Calculated properties

Ga₃NAs₂ (Pmm2) by HISS → calculated bandgap energy 0.00 eV
Cd3ZnS2Te2 (P3m1), at 6 GPa by PBEsol (remark: without LO-TO splitting) → highest optical phonon frequency at Γ 340 cm-1
RbNbF₃ (Pm3̄m) by r2SCAN (remark: doubtful: the cells may be in different spin or electronic states, so their differences needn't come from the stated change) → maximum phonon frequency at Γ (simulation cell) 473.3 cm-1
ordered Si₀.₅Ge₀.₂₅Sn₀.₂₅ (P3m1) by HSE06 → calculated minimum direct energy gap 0.397 eV
ordered PtSi₀.₇₅Ge₀.₂₅ (Pm) by HISS+SOC → cell volume per atom 15.0 Å³/atom
WPd₂Ag (P4/mmm), +1.5% biaxial strain parallel to (001) by LDA+SOC → calculated bandgap energy 0.00 eV
SiSe₂ (Ibam) by QSGW → calculated bandgap energy 4.01 eV [measured: SiSe2 (phase not stated): band gap 2.4 eV]
TiW₂C₂ (Immm) by optB86b-vdW → cell volume per atom 11.7 Å³/atom